Computed values

EAM (force field) run on Ta5W3 (space group #155) finished: polycrystalline shear modulus in the Voigt-Reuss-Hill approximation = 89.25 GPa, E_VRH = 236.5 GPa, frequency of the highest optical mode at Γ in the computed cell = 246.1 cm^-1, enthalpy of mixing ΔH_mix with respect to pure Pm-3n tantalum and Pm-3n tungsten = -10.27 meV/atom, Hill-averaged Poisson ratio = 0.325, polycrystalline longitudinal sound velocity = 4.456 km s⁻¹
r2SCAN run on NbRuCoNi (space group Pmmm), neutral Nb-on-Co antisite, 32-atom cell, from the pure elements (remark: doubtful) finished: formation enthalpy = 0.8 eV
optPBE-vdW run on BaPtZn (space group P63/mmc), (11-20) surface, 6.6 Å film finished: density of states within about 0.2 eV of the Fermi energy = 0.437 states/eV per atom
r2SCAN run on Cd4S4SeZn (space group #160), (11-20) facet, 6.1 Å film finished: surface energy = 0.5 J m-2
HSEsol run on Ge4NiOsY2 (space group #6) finished: calculated E_gap = 0.0 eV
r2SCAN run on ordered Hg0.25Zn0.75Te (space group #25), As on the Te site (As_{Te}) (next to 2 Hg and 2 Zn), 1 in 16 finished: lattice constant a = 4.362 Å, b lattice parameter = 8.732 Å, unit-cell parameter c = 6.221 Å, mean distance between the dopant and its 4 nearest neighbours = 2.487 Å, change in average atomic volume = -1.671 %
r2SCAN run on AlHf4P (space group #124), (101) facet, 4.1 Å film finished: surface energy = 2.0 J m-2
HSE06 run on BrMgSbSe2, thin film exposing the (110) face, about 11 Å thick (on the ordered crystal's own axes), with I for the outermost Br finished: EA = 4.0 eV
r2SCAN run on GaInNi4Zr2 (space group #164), (11-20) facet, 10.4 Å film finished: mean NN distance = 2.518 Å, vertical distance between the film's topmost and bottommost nuclei = 9.049 Å, shortest nearest-neighbor distance = 2.415 Å
HSE06 run on Al3Fe2Mn (space group #123), (101) facet, 5.4 Å film (remark: doubtful: it includes the strain energy of another functional's geometry) finished: surface energy = 1.2 J m-2
HSE06 run on CuPd2Sc3 (space group #164) finished: calculated E_gap = 0.0 eV
PBEsol run on AlCrFeW (space group #216), (110) facet, 4.1 Å film finished: density of states within about 0.2 eV of the Fermi energy = 0.822 states/eV per atom, degree of spin polarisation around EF = -10.07 %, largest atomic spin magnetic moment = 2.187 Bohr magnetons
r2SCAN run on MoSn5 (space group #140), (100) facet, 3.6 Å film finished: density of states within about 0.2 eV of the Fermi energy = 0.815 states/eV per atom
LDA run on NbPtSe6Sn2Te2 (space group #2) (remark: doubtful: it includes the strain energy of another functional's geometry) finished: ΔEf = -0.3 eV/atom
EAM (force field) run on NiPtTa5Ti (space group #25) finished: polycrystalline shear modulus in the Voigt-Reuss-Hill approximation = 39.05 GPa, E_VRH = 107.5 GPa, frequency of the highest optical mode at Γ in the computed cell = 346.2 cm^-1, mixing energy relative to TiTa5Pt2 and TiTa5Ni2 in the P-4m2 structure = 5.250 meV/atom, Hill-averaged Poisson ratio = 0.377, polycrystalline longitudinal sound velocity = 3.694 km s⁻¹
GAM run on CuNi2Ru (space group #8), Ag on the Cu site (Ag_{Cu}), 1 in 9 (remark: doubtful) finished: total magnetic moment per cell = 17.72 Bohr magnetons